DFT results

At the r²SCAN level, the (100) surface of UCoGe (Pnma) shows a workfunction of 4.1 eV. At the r²SCAN level, the (201) face of ScNiGe (Pnma) (no spin) shows a workfunction of 3.8 eV.